DFT results

Compound & Symmetry & System & Functional & Remark & Result \\
\hline
GdAl & - & (110) film, about 8 Å thick & PBEsol+SOC & - & density of states N(E) averaged over approximately E$_F$ ± 0.2 eV 1.399 states/eV per atom; largest atomic spin magnetic moment 6.874 Bohr magnetons; maximum absolute m$_{orb}$ over all atomic sites 0.107 Bohr magnetons \\
CoZnSn & - & (100) film, film thickness ~10 Å, plane indexed on the ordered lattice, Cu replacing the outermost Co atoms & HSE & doubtful: a missing or small moment may come from starting with too little spin, or none & density of states N(E) averaged over approximately E$_F$ ± 0.2 eV 0.385 states/eV per atom \\
(100)-oriented Co$_2$PdSi$_2$ surface & P4/mbm & 13.2 Å slab & r²SCAN & doubtful: the cells may be in different spin or electronic states, so their differences needn't come from the stated change & density of states N(E) averaged over approximately E$_F$ ± 0.2 eV 0.622 states/eV per atom \\
Ca4PtAu & - & (101) film, about 12 Å thick ({111} on the underlying cubic axes) & r²SCAN & - & density of states N(E) averaged over approximately E$_F$ ± 0.2 eV 0.326 states/eV per atom \\
(10-10)-oriented Ta$_4$Nb$_5$ surface & P-3m1 & 16.1 Å slab & r²SCAN & - & density of states N(E) averaged over approximately E$_F$ ± 0.2 eV 1.314 states/eV per atom \\
(100)-oriented Sr$_2$Cu surface & I4/mmm & 9.5 Å slab & HISS & - & density of states N(E) averaged over approximately E$_F$ ± 0.2 eV 0.742 states/eV per atom \\
(110)-oriented HfIrSn surface & F-43m & 6.7 Å slab & HSE & - & density of states N(E) averaged over approximately E$_F$ ± 0.2 eV 0.691 states/eV per atom \\
Y3Co2Ni & P4/mmm & (110) surface, 7.0 Å film & r2SCAN+rVV10 & - & density of states N(E) averaged over approximately E$_F$ ± 0.2 eV 0.692 states/eV per atom; spin polarization ratio near the Fermi energy -12.09 %; largest atomic spin magnetic moment 1.531 Bohr magnetons \\
MgCu5 & R32 & (10-10) surface, 7.8 Å film & HSE & - & density of states N(E) averaged over approximately E$_F$ ± 0.2 eV 0.260 states/eV per atom \\
AuAgIn & I4mm & - & r2SCAN+SOC & - & density of states N(E) averaged over approximately E$_F$ ± 0.2 eV 0.284 states/eV per atom; Fermi velocity averaged over the Fermi surface 11.86 10⁵ m/s \\
MgLaPd4In2 & R-3m & (11-20) surface, 6.8 Å film & HSE & doubtful & density of states N(E) averaged over approximately E$_F$ ± 0.2 eV 0.394 states/eV per atom \\
(10-10)-oriented Y$_3$Pt$_2$AuZn$_3$ surface & P-62m & 12.6 Å slab & r²SCAN & - & density of states N(E) averaged over approximately E$_F$ ± 0.2 eV 0.673 states/eV per atom \\
(11-20)-oriented ScNi$_2$Sb surface & P6$_3$/mmc & 10.5 Å slab & r²SCAN & - & density of states N(E) averaged over approximately E$_F$ ± 0.2 eV 0.586 states/eV per atom \\
(100)-oriented LaPd$_5$Ag$_2$ surface & I4/mmm & 10.4 Å slab & AM05 & doubtful & density of states N(E) averaged over approximately E$_F$ ± 0.2 eV 0.321 states/eV per atom \\
(001)-oriented Ir$_4$InSe$_8$ surface & F-43m & 15.9 Å slab & GGA-PBEsol & - & density of states N(E) averaged over approximately E$_F$ ± 0.2 eV 0.475 states/eV per atom \\
LaNiRhSn$_2$ & P4/nmm & - & r2SCAN-L & - & density of states N(E) averaged over approximately E$_F$ ± 0.2 eV 0.524 states/eV per atom \\
(001)-oriented BaPt$_4$Si$_4$ surface & I4/m & 4.6 Å slab & optB88-vdW & doubtful & density of states N(E) averaged over approximately E$_F$ ± 0.2 eV 0.365 states/eV per atom \\
SmNi2Ge2 & I4/mmm & - & HSE & doubtful: the run may have ended in a false, metastable or unconverged electronic or spin state & density of states N(E) averaged over approximately E$_F$ ± 0.2 eV 0.446 states/eV per atom; spin polarization ratio near the Fermi energy 50.09 %; largest atomic spin magnetic moment 5.761 Bohr magnetons \\
PdRhSe3 & R-3 & (10-10) surface, 7.3 Å film & GGA-PBEsol & - & density of states N(E) averaged over approximately E$_F$ ± 0.2 eV 0.607 states/eV per atom \\
(11-20)-oriented Mo$_3$Co$_2$NiSi$_3$ surface & P3m1 & 7.6 Å slab & GGA-PBEsol & - & density of states N(E) averaged over approximately E$_F$ ± 0.2 eV 0.789 states/eV per atom \\
(001)-oriented Au$_2$Cu surface & I4/mmm & 21.9 Å slab & GGA-PBEsol & - & density of states N(E) averaged over approximately E$_F$ ± 0.2 eV 0.265 states/eV per atom \\
(100)-oriented Pd$_8$Au$_2$Te surface & C2/m & 20.6 Å slab & HSE12s & - & density of states N(E) averaged over approximately E$_F$ ± 0.2 eV 0.422 states/eV per atom \\
(001)-oriented BaY$_3$Ru surface & Pmma & 13.3 Å slab & GGA-PBEsol & - & density of states N(E) averaged over approximately E$_F$ ± 0.2 eV 1.107 states/eV per atom \\
(11-20)-oriented LaZnAsN surface & P6$_3$mc & 10.0 Å slab & GGA-PBEsol & - & density of states N(E) averaged over approximately E$_F$ ± 0.2 eV 0.738 states/eV per atom \\